Simulation summary

Q: What does rev-vdW-DF2 give for MoO(acac)2(OH) adsorbed on Mo(321) (acac: acetylacetonate)?
A: The shortest adsorbate-surface Mo-Mo bond length is 2.52 Å, the shortest C–Mo bond length between adsorbate and surface is 2.15 Å, the shortest O–Mo bond length between adsorbate and surface is 2.05 Å, the r_max(C–C), adsorbate-internal bonds is 1.51 Å, the d_max(C-O) within the adsorbate is 1.43 Å and the d_max(Mo-O) within the adsorbate is 2.26 Å.

Task: estimate the rev-vdW-DF2 result for Mo(HBr)(NH)Br* on the Mo/N-terminated β-Mo2N(001) surface (remark: the program warned about an electronic state).
Answer: shortest adsorbate-surface Mo-Mo bond length 2.62 Å, shortest Br–Mo bond length between adsorbate and surface 2.65 Å, shortest N–Mo bond length between adsorbate and surface 2.02 Å, d_max(Mo-Br) within the adsorbate 2.81 Å, intramolecular Br–H bond length of the adsorbed species 1.44 Å and intramolecular Mo–N bond length of the adsorbed species 1.88 Å